hexagonal TiMoS<sub>2</sub>Te<sub>2</sub> (P-6m2, no. 187), +0.5% (0001) biaxial strain by r²SCAN -> DOS within ~0.2 eV of E<sub>F</sub> 0.672 states/eV per atom
monoclinic Hf<sub>3</sub>Zr<sub>3</sub>O<sub>2</sub> (C2, no. 5), under biaxial strain of +2% in the (001) plane, other dimensions fixed by GGA-PBE -> DOS within ~0.2 eV of E<sub>F</sub> 0.693 states/eV per atom, ΔE vs. the undeformed cell 14.05 meV per atom, direction-averaged in-plane stress σ<sub>ip</sub> (positive for tension) 6.010 GPa
WMoP₂I₂ (P-6m2) by TPSS -> DOS within ~0.2 eV of E<sub>F</sub> 0.689 states/eV per atom
Cd2FeClBr5 (P3m1), -1.5% biaxial strain in the (0001) plane by LDA -> DOS within ~0.2 eV of E<sub>F</sub> 0.576 states/eV per atom, spin polarisation near the Fermi level -100 %, maximum site-projected spin moment 3.350 μ_B
PrN2 (Fm-3m), at 6 GPa by r²SCAN+SOC -> DOS within ~0.2 eV of E<sub>F</sub> 1.204 states/eV per atom
Heusler LiAg<sub>2</sub>Sn (Fm-3m, no. 225) by PBE+D3(BJ) -> DOS within ~0.2 eV of E<sub>F</sub> 0.223 states/eV per atom, average Fermi velocity 12.46 10⁵ m/s
tetragonal Ca<sub>2</sub>Cd<sub>3</sub>As<sub>3</sub> (P4mm, no. 99), cell parameters taken from Ca<sub>2</sub>In<sub>3</sub>As<sub>3</sub> by LDA -> DOS within ~0.2 eV of E<sub>F</sub> 0.457 states/eV per atom
tetragonal BaSrNb<sub>2</sub>O<sub>6</sub> (P4/mmm, no. 123) by LDA -> DOS within ~0.2 eV of E<sub>F</sub> 0.257 states/eV per atom